Calculated properties

Calculations on gaseous 1-C6H12 (name: 1-hexene) with r²SCAN-D4//ωB97X-D3(BJ) yield an adiabatic ionisation energy of 8.82 eV.

With r²SCAN-D4//ωB97X-D3(BJ), we obtain for gaseous SiHFBrI (name: bromofluoroiodosilane) an adiabatic ionisation energy of 9.73 eV.